- a-InGaZnO4 (low density, 5.24 g/cc), Ga atom (bonded to 4 O; 2.53 Å from the defect) at an O vacancy (charge +2; the missing O was bonded to 2 Ga and 2 Zn; nearest metals Zn at 1.8 Å, Zn at 2.5 Å, Ga at 2.5 Å, Ga at 2.6 Å and Zn at 3.5 Å): DFT-r2SCAN (remark: such values missed their lab check; a learned potential made the glass; includes a lasting rearrangement of the glass) C_Q (e²qQ/h) of ⁷¹Ga -22.9 MHz, quadrupolar asymmetry parameter η_Q 0.49